Simulation summary

* TaIrCo4 [F-43m], V_{Ta}[0] defect, 24-atom cell, chemical potentials of the pure elements: LDA (remark: doubtful: it includes the strain energy of another functional's geometry) formation energy 5.37 eV
* MgIn2HfO6 [R3], V_{Mg}[0] defect, 40-atom cell, chemical potentials of the pure elements: PET-OMat-S (machine-learned potential) formation energy 8.71 eV
* CaYIr4 [F-43m], H_{i}[0] defect, 24-atom cell, chemical potentials of the pure elements: LDA (remark: doubtful: it includes the strain energy of another functional's geometry) formation energy -0.33 eV
* Ba3ScFe2O9 [P-3m1], Sc_{Ba}[0] defect (site 2 of 2), 30-atom cell, chemical potentials of the pure elements: r²SCAN+rVV10 formation energy -1.49 eV